Simulation summary

| Formula | Space group | System | Method | Result |
|---|---|---|---|---|
| LaAuO | R-3m | (11-20) surface, 10.1 Å film | r2SCAN+D3(BJ)-ATM | computed Eg (direct) 1.233 eV |
| orthorhombic ordered ScSe₀.₂₅S₀.₇₅ | Cmmm | neutral V_Se, periodic cell with 32 atoms | HSE06 | electronic density of states near the Fermi level (within about 0.4 eV) 0.395 states/eV per atom |